First-principles data

[PBEsol on HSE06 geometries] 4H-silicon carbide, F in an interstitial position complexed with vanadium incorporated on the Si sublattice, 4H polytype, charge -1, spin 1/2, on the hexagonal site of Si, about Cs symmetry, nucleus: Si with 4 C at 1.89 to 1.91 Å, 3.11 Å from the atom with the most spin, mean of 2 alike (remark: a mean over unlike nuclei or directions): spin density integrated over the atom's Voronoi cell = 0.007 electrons